DFT results

Crystal	Symmetry	System	Method	Remark	Result
L10 FeNi	P4/mmm, tetragonal	(0 0 1) surface	r2SCAN	-	surface energy σ 2.6 J m-2
Mg15NiSi16As32	P2, monoclinic	-	r2SCAN	-	theoretical density 3.66 g/cc; formation energy with respect to competing phases 20 meV per atom; cohesive energy 3.47 eV/atom
BiCuS	Pnma, orthorhombic	-	revTPSS	-	V/N 21 A^3/atom
PmCrO3	Pnma, orthorhombic	-	HSE06	4f levels left out	calculated Eg^dir 4.49 eV